Bis(2,4-dimethylpentadienyl)ruthenium adsorbed on a full inhibitor layer of (dimethylamino)trimethylsilane (bound by SiMe3(NMe2) + H* → SiC3H9* + C2H7N; 2.8 per nm²) on amorphous SiO2 with 4.1 OH per nm² (1.45 nm² cell) was studied in transition-state theory on HSE06-D3(BJ)//r2SCAN+rVV10 (remark: not checked against measurements; one patch of a glass that a learned potential made; the slab has a lower form; with estimated vibrations), where its log10 of the molecular desorption rate constant in s⁻¹ at 150 °C equals 12.6.